When Ag3Ca3AsSb2 (space group P-62m, hexagonal) is calculated with DFT-r2SCAN, the ΔEf is -0.82 eV/atom. When Bi2Ba2O2Te3 (space group C2/m, monoclinic) is calculated with TPSS (remark: doubtful: it includes the strain energy of another functional's geometry), the ΔEf is -1.46 eV/atom.